Computed values

We ran r²SCAN+SOC on Pt substituting for Ag in AuAgIn4 [P4/mmm] (1 in 4) and found that its substitution energy is -1.58 eV.
When O substituting for N (next to 2 Nb, 1 Ti and 3 W) in orthorhombic TiNbW2N4 [Amm2, orthorhombic] (site fraction 1/12) is calculated with DFT-r2SCAN, the substitution energy is -0.06 eV.
We ran DFT (LDA) on a neutral As<sub>S</sub> center (site 4 of 4) in seligmannite CuPbAsS<sub>3</sub> (24-atom cell) (remark: doubtful: the moment doesn't fit the electron count, so bands are partly filled on this k-mesh) and found that its net spin moment of the cell is 0.884 μB and its largest spin moment on one atom is 0.320 μB.
When Ni<sub>3</sub>Fe<sub>5</sub> [Cmmm] is calculated with PET-OMat-S (machine-learned potential), the volume is 11.4 Å³/atom.
We ran DFT (LDA) on a neutral Al<sub>Mg</sub> center in Mg<sub>2</sub>IrAl<sub>3</sub> [P6<sub>3</sub>/mmc] (36-atom cell, from the pure elements) (remark: doubtful: it includes the strain energy of another functional's geometry) and found that its formation energy is 0.51 eV.
When a Zr<sub>K</sub> center in potassium niobium oxide [Pm] (1 in 6) is calculated with rVV10 (remark: doubtful: the moment doesn't fit the electron count, so bands are partly filled on this k-mesh), the net spin moment of the cell is 0.652 μB and the largest spin moment on one atom is 0.095 μB.
We ran PET-OMat-S (machine-learned potential) on CoGaGe [F-43m] (remark: without LO-TO splitting) and found that its highest zone-center phonon frequency is 213 cm-1.
When IrRh<sub>7</sub> [Fm-3m] is calculated with DFT-PBEsol, the lattice constant a is 7.572 Å.
We ran DFT-PBEsol on a Pb<sub>Sc</sub> center (site 3 of 3) in Sc<sub>3</sub>InAl<sub>3</sub>N<sub>7</sub> [Cm] (1 in 9) and found that its net spin moment of the cell is 0.996 μB and its largest spin moment on one atom is 0.183 μB.
We ran DFT-HSE06 on the (110) facet of ordered Mg<sub>0.5</sub>Hg<sub>0.5</sub>Se [I-42d] (10.6 Å film) and found that its calculated smallest direct gap is 2.218 eV.
We ran PBEsol+DMFT on MnFe4 [R-3m] and found that its largest lasting moment of a d shell in the paramagnet is 1.883 μB and its largest instantaneous moment of a d shell is 2.653 μB.
When Al substituting for Ga in InGaAsSb [Pmn21] (1 in 8) is calculated with DFT-r2SCAN, the substitution energy is -0.28 eV.
We ran DFT-PBEsol on TiNb<sub>2</sub>Pt [P4<sub>2</sub>/mmc] and found that its density of states within about 0.4 eV of the Fermi level is 0.879 states/eV per atom.
When S substituting for Br in NbOCl2Br [C2] (1 in 6) is calculated with rVV10, the calculated widest gap near the Fermi level is 1.301 eV and the calculated gap between filled and empty levels is 0.462 eV.
We ran DFT-r2SCAN on a Ga<sub>Be</sub> center (next to 4 Te) in ordered BeHgS<sub>0.5</sub>Te<sub>1.5</sub> [Pmm2] (1 in 8) and found that its lattice constant a is 4.095 Å, its lattice constant b is 4.242 Å, its lattice constant c is 12.36 Å, its mean distance from the doped site to its 4 nearest neighbours is 2.677 Å and its change in volume per atom is 2.426 %.
We ran DFT-r2SCAN on the (110) facet of Y<sub>3</sub>Cu<sub>4</sub>Zn<sub>2</sub> [C2/m] (3.9 Å film) and found that its density of states within about 0.2 eV of the Fermi level is 0.827 states/eV per atom.
When Sb substituting for Se in a sheet of Sn2S3Se (1 in 6) is calculated with HISS (remark: doubtful), the electron affinity is 5.73 eV.
We ran PET-OMAD-S (machine-learned potential) on MoRuAl4 [Cmmm] (remark: without LO-TO splitting) and found that its highest zone-center phonon frequency is 369 cm-1.
When a neutral v<sub>F</sub> center (site 3 of 6) in AuSb<sub>2</sub>F<sub>12</sub> [P-1] (30-atom cell, from the pure elements) is calculated with DFT (LDA) (remark: doubtful: it includes the strain energy of another functional's geometry), the formation energy is 2.80 eV.
We ran DFT-PBEsol on an Ag<sub>Cu</sub> center in Cu<sub>2</sub>NiAsS<sub>4</sub> [I-42m] (1 in 8) and found that its substitution energy is 0.67 eV.
We ran DFT-PBEsol on an In<sub>Zn</sub> center in HfZnAl<sub>2</sub> [P4/mmm] (1 in 8) and found that its density of states within about 0.4 eV of the Fermi level is 0.267 states/eV per atom.
We ran r²SCAN+rVV10 on Ga11GeSe6S6 [P3] (middle pair) and found that its interaction energy of the pair (negative for attraction) is -0.969 eV.
When the (101) facet of W<sub>2</sub>Co [I4/mcm] (7.4 Å film) is calculated with SevenNet-l3i5 (machine-learned potential), the surface energy is 3.77 J/m2.
When a (100) thin film of CsBi<sub>2</sub>F<sub>7</sub> (about 7 Å thick (on the ordered crystal's own axes), with Br for the outermost F) is calculated with DFT-PBEsol, the mean distance to the nearest neighbour is 2.450 Å, the height between the outermost atoms is 8.014 Å and the distance from a replaced site to the nearest atom of the rest of the film is 2.689 Å.
When a (101) thin film of TaIr (about 11 Å thick ({210} on the underlying cubic axes)) is calculated with mBEEF, the work function is 4.88 eV.
We ran PET-OMat-S (machine-learned potential) on Hf2GaC [P63/mmc] and found that its shear modulus (Hill average) is 86.78 GPa, its Young's modulus (Hill average) is 213.9 GPa, its elastic constant C11 is 261.8 GPa, its elastic constant C12 is 71.36 GPa, its elastic constant C13 is 84.38 GPa and its elastic constant C33 is 200.4 GPa.
When a neutral Ga vacancy in InGaS2 [P63mc] (32-atom cell, from the pure elements) is calculated with MACE-MPA-0+D3(BJ) (machine-learned potential), the formation energy is 2.57 eV.
We ran DFT-r2SCAN on the (11-20) facet of LaMnSbO<sub>6</sub> [P312] (5.1 Å film) and found that its surface energy is 1.23 J/m2.
We ran DFT-HSE06 on CrPt<sub>3</sub> [P6<sub>3</sub>/mmc] (remark: doubtful: it includes the strain energy of another functional's geometry) and found that its formation energy is -0.34 eV/atom.
When Ni<sub>6</sub>In<sub>2</sub>SnSb [P2] is calculated with optB88-vdW, the density of states within about 0.4 eV of the Fermi level is 0.603 states/eV per atom.
We ran MACE-MPA-0 (machine-learned potential) on HfTa2Al2 [P4/mbm] and found that its shear modulus (Hill average) is 81.09 GPa, its Young's modulus (Hill average) is 211.5 GPa, its elastic constant C11 is 284.3 GPa, its elastic constant C12 is 89.32 GPa, its elastic constant C13 is 160.9 GPa and its elastic constant C33 is 227.0 GPa.
When the (10-10) surface of layered LiMoO2 [R-3m] (4.0 Å film) is calculated with DFT-r2SCAN, the surface energy is 1.84 J/m2.